We ran ωB97M-V/SMD//B3LYP-D4 on H₂F₃⁻-induced Si–Si cleavage of Si(SiH₃)(OH)₂-SiH₃ in water (cluster model for Si) (3 additional explicit H₂O, etchant at 1 mol L⁻¹, associative reaction path) (remark: this method missed its lab check; the change with temperature is unreliable) and found that its ΔG‡ at 80 °C (maximum rise in G from the reactants or any prior minimum) is 59.1 kJ/mol and its common logarithm of the transition-state theory (TST) rate per bond per second in 1 molar etchant at 80 °C is 4.1.
When wet-chemical oxidation of the Ge-H bond in GeH(GeH₃)₂-H (cluster model for Ge) with an aqueous H₂O₂ solution (oxidation in a single elementary step, 1 molar etchant, 6 more waters included explicitly) is calculated with ωB97M-V/SMD//B3LYP-D4 (remark: this method missed its lab check; the change with temperature is unreliable; B3LYP-D4 and ωB97M-V disagree, so the saddle may be misplaced; probably too high, as this functional overestimates saddles with a long O-O bond; ωB97M-V's barriers for Ge and SiGe are far above those from measured etch rates), the ΔG‡ at 80 °C (maximum rise in G from the reactants or any prior minimum) is 168.5 kJ/mol and the common logarithm of the transition-state theory (TST) rate per bond per second in 1 molar etchant at 80 °C is -12.1.